Calculated properties

orthorhombic As1 Ge1 Mg1 Sb1 (space group I2₁2₁2₁, orthorhombic), superlattice with a 3 + 3 repeat
functional: SG4
volume: 27.4 Å³ per atom